First-principles data

crystal & space group & functional & minimum optical mode frequency at Γ from a machine-learning force field (MLFF, imaginary modes negative) [cm⁻¹] & ω$_{max}$(Γ) (MLIP, no LO-TO splitting) [cm⁻¹] & phonon ω$_{min}$ over cell-doubling q (ML potential, < 0 if imaginary) [cm⁻¹] & largest imaginary phonon frequency from a machine-learning potential (given as negative, 0 if none) [cm⁻¹] & highest phonon wavenumber calculated with a machine-learning force field [cm⁻¹] \\
\hline
SrLaAlO4 & P212121 & a learned potential, harmonic, on a structure that the potential relaxed and DFT didn't & -45 & 828 & 17 & -45 & 842 \\